{"formula": "bare AlAs (110) surface", "case": "reaction NH3(g) → NH2* + H* (dissociative adsorption; NH2 goes to the Al atom and H to the As atom) at two bonded surface atoms (bare Al and bare As), 1.36 nm² supercell", "xc": "r²SCAN+rVV10", "surface-normal dipole of the simulation cell at the TS minus that of the surface before reaction (positive outwards) [e Å]": 0.16, "outward dipole moment change of the cell, from the pre-step surface to the adsorbed products [e Å]": 0.10}
{"formula": "H/Ge(111) at a coverage of one H on every top-layer Ge atom", "case": "etch step (*Ge)SiH3 + HF(g) + H2O(g) → *GeH + H2O(g) + SiH3F(g) (HF breaking the last Si-Ge back bond, with H2O as the proton's relay), 1.25 nm² surface cell", "xc": "r²SCAN+rVV10", "change in outward dipole moment per cell after the reaction step and removal of any gaseous product, relative to the surface before the step [e Å]": -0.01}
{"formula": "Si₂N₂O (amorphous, surface groups per nm²: 1.7 NH₂, 3.4 OH, 3.4 NH)", "case": "etch step (*N)(*O)2SiF + HF(g) → (*O)2SiF2 + *NH (HF breaking the Si-N back bond), Si bound before reaction to one F (1.59 Å), two O (1.62 and 1.62 Å) and one N (1.70 Å), of which the 1.70 Å bond breaks, 1.18 nm² in-plane cell", "xc": "r²SCAN+rVV10", "remark": "its edge-sharing tetrahedra may be unusually reactive; one patch of a glass that a learned potential made; one site of one small amorphous model; the surface is metastable, as it has a lower form", "change in surface-normal dipole per cell with products adsorbed vs. the pre-reaction surface (outward positive) [e Å]": 0.09}
{"formula": "α-cristobalite SiO2(101) with 4.9 single silanols per nm²", "case": "reaction B-O-H* + SiCl4 → B-O-SiCl3* + HCl (next cycle's ligand exchange; following O-H* + BCl3 → O-BCl2* + HCl and then O-BCl2* + H2O → O-BCl(OH)* + HCl and then O-BCl(OH)* + H2O → O-B(OH)2* + HCl; the grafted B is bonded to one O of the surface), 1.63 nm² cell", "xc": "r²SCAN+rVV10", "change in outward dipole moment per cell from the pre-reaction to the post-reaction surface (any gaseous product removed) [e Å]": 0.23}
{"formula": "Si(100)-(2×1), with one H on each dimer atom", "case": "reaction Si-H* + WCl5 → Si-WCl4* + HCl (ligand exchange on a hydrogen-ended surface), 1.18 nm² cell", "xc": "r²SCAN+rVV10", "surface-normal dipole of the simulation cell at the TS minus that of the surface before reaction (positive outwards) [e Å]": -0.26, "Hirshfeld (stockholder) charge of the reacting Si atom in the transition structure [e]": -0.04, "Hirshfeld (stockholder) charge of the reacting H atom in the transition structure [e]": -0.01, "Hirshfeld (stockholder) charge of the reacting W atom in the transition structure [e]": 0.65, "Hirshfeld (stockholder) charge of the reacting Cl atom in the transition structure [e]": -0.05, "change in outward dipole moment per cell from the pre-reaction to the post-reaction surface (any gaseous product removed) [e Å]": -0.18}
{"formula": "(2×1) Si₀.₅Ge₀.₅(100) with one hydrogen atom chemisorbed on each atom of the surface dimers", "case": "etch step (*Ge)(*Si)(*SiH)GeH + H2O(g) → (*Si)(*SiH)GeH(OH) + *GeH (H2O breaking the Ge-Ge back bond), Ge bound before reaction to one H (1.54 Å), two Si (2.40 and 2.46 Å) and another Ge (2.44 Å), of which the 2.44 Å bond breaks, 1.22 nm² in-plane cell", "xc": "r²SCAN+rVV10", "remark": "one random arrangement of the alloy", "out-of-plane dipole change per cell at the transition state (relative to the surface before reaction, positive outwards) [e Å]": 0.16, "partial atomic charge (Hirshfeld) of the reacting O in the transition structure [e]": -0.19, "partial atomic charge (Hirshfeld) of the reacting H in the transition structure [e]": 0.03, "change in surface-normal dipole per cell with products adsorbed vs. the pre-reaction surface (outward positive) [e Å]": 0.09}